Crystal & Case & Method & Remark & Result \\
\hline
gaseous Co(NMe2)2 & name: bis(dimethylamido)cobalt & ωB97X-D3(BJ) & - & net Hirshfeld charge on the Co atom 0.43 e; charge per NMe2 ligand (Hirshfeld) -0.22 e; spin population (Hirshfeld) of the cobalt atom 2.59; Hirshfeld spin population on each NMe2 ligand 0.20 \\
gaseous CoHF & name: fluorohydridocobalt & ωB97X-D3(BJ) & - & net Hirshfeld charge on the Co atom 0.52 e; net Hirshfeld charge on the H atom -0.16 e; net Hirshfeld charge on the F atom -0.36 e; spin population (Hirshfeld) of the cobalt atom 2.90; spin population (Hirshfeld) of the hydrogen atom 0.00; spin population (Hirshfeld) of the fluorine atom 0.10 \\
gaseous Co(CO)2(NO)(PH3)⁻ & doublet, anion of: dicarbonyl(nitrosyl)(phosphine)cobalt & ωB97X-D3(BJ) & - & net Hirshfeld charge on the Co atom -0.18 e; Hirshfeld fragment charge of each CO ligand -0.22 e; Hirshfeld charge on the nitrosyl ligand -0.36 e; Hirshfeld charge on PH3 -0.01 e; spin population (Hirshfeld) of the cobalt atom -0.43; net spin population on each carbon monoxide ligand by Hirshfeld partitioning 0.04 \\
gaseous CoS⁻ & quintet, anion of: cobalt monosulfide & ωB97X-D3(BJ) & a ground state's spin is unsure & net Hirshfeld charge on the Co atom -0.32 e; net Hirshfeld charge on the S atom -0.68 e; spin population (Hirshfeld) of the cobalt atom 3.47; spin population (Hirshfeld) of the sulfur atom 0.53 \\